Simulation summary

1. δ-Pd<sub>2</sub>Al<sub>3</sub>: SCAN formation energy from the elements -0.96 eV atom⁻¹
2. trigonal RbLiPtF<sub>6</sub> (space group #149): SOGGA formation energy from the elements -2.11 eV atom⁻¹